slab model of the monoclinic Hf<sub>0.5</sub>Zr<sub>0.5</sub>O<sub>2</sub> (011) surface (P21/c, free-standing, 3 cation layers), bare, with alternating planes of hafnium and zirconium by HSE06 on r2SCAN+rVV10 geometries (remark: not checked against measurements; the k-mesh can miss a band edge) => ionisation energy (face with the higher vacuum level) 7.99 eV, ionisation energy (face with the lower vacuum level) 7.19 eV, electron affinity (face with the higher vacuum level) 3.15 eV, electron affinity (face with the lower vacuum level) 2.35 eV, theoretical band gap (counting any surface states) 4.84 eV
a free-standing (101) film of 8 cation layers cut from polar orthorhombic (Pca21) ZrO2, polar axis c, with 1 × (NH2⁻ added on the positive face and H⁺ added on the negative face) per 37 Å² cell by r2SCAN+rVV10 (remark: not checked against measurements; sensitive to the arrangement of H; the k-mesh can miss a band edge) => ionisation energy (polarization's positive face) 6.13 eV, ionisation energy (polarization's negative face) 5.95 eV, electron affinity (polarization's positive face) 2.21 eV, electron affinity (polarization's negative face) 2.03 eV, theoretical band gap (counting any surface states) 3.93 eV
unsupported (110) nanosheet comprising 3 cationic layers of c-HfO<sub>2</sub> (Fm-3m), no adsorbates, symmetry imposed by one-shot HSE06 on r2SCAN+rVV10 orbitals and geometries (remark: this method missed its lab check; keeps its phase only while its symmetry is held; the k-mesh can miss a band edge) => ionisation energy (from the bulk band edge, mean of both faces) 6.30 eV
a free-standing (101) film of 6 cation layers cut from tetragonal (P42/nmc) HfO2, indexed on a 3.6 × 3.6 × 5.2 Å cell, bare, doped with 2 Lu for Hf and 1 O vacancy per 45 Å² cell, dopants in the middle layers by one-shot HSE06 on r2SCAN+rVV10 orbitals and geometries (remark: not checked against measurements; includes the doped film's leaving its phase; the k-mesh can miss a band edge; 4f levels left out) => ionisation energy (face with the higher vacuum level) 7.49 eV, ionisation energy (face with the lower vacuum level) 7.26 eV, electron affinity (face with the higher vacuum level) 1.98 eV, electron affinity (face with the lower vacuum level) 1.74 eV, theoretical band gap (counting any surface states) 5.51 eV
β-Ga<sub>2</sub>O<sub>3</sub>(001) slab in vacuum (6 cation layers, bulk space group C2/m), indices based on a 12.2 × 3.0 × 5.8 Å unit cell, 2×1 supercell, coverage of 2 H<sub>2</sub>O per 37 Å² on each side by one-shot HSE06 on r2SCAN+rVV10 orbitals and geometries (remark: this method missed its lab check; sensitive to the arrangement of H; the k-mesh can miss a band edge) => ionisation energy (from the bulk band edge, mean of both faces) 7.87 eV
free-standing (100) film of 7 cation layers cut from body-centred tetragonal (P42/mnm) AlN, orientation given in the axes of a 5.3 × 5.3 × 3.1 Å cell, both faces clean by one-shot HSE06 on r2SCAN+rVV10 orbitals and geometries (remark: this method missed its lab check; the k-mesh can miss a band edge) => ionisation energy (from the bulk band edge, mean of both faces) 6.78 eV
free-standing TiO<sub>2</sub> in the rutile structure (P42/mnm, (110) slab, thickness = 4 cation layers), 2×1 supercell, 4 HF adsorbed on each surface per 38 Å² cell by r2SCAN+rVV10 (remark: not checked against measurements; some molecules are loosely bound and turn easily; sensitive to the arrangement of H; the k-mesh can miss a band edge) => ionisation energy (mean of both faces) 8.39 eV, electron affinity (mean of both faces) 6.05 eV, theoretical band gap (counting any surface states) 2.34 eV
unsupported 7-cation-layer slab model of the (0001) surface of α-Al<sub>2</sub>O<sub>3</sub> (corundum, R-3c), Miller indices refer to a 4.8 × 4.8 × 13.0 Å cell, 2×2 supercell, clean surfaces by r2SCAN+rVV10 (remark: the same calculation in HSE06 missed its lab check; the k-mesh can miss a band edge) => ionisation energy (from the bulk band edge, mean of both faces) 6.76 eV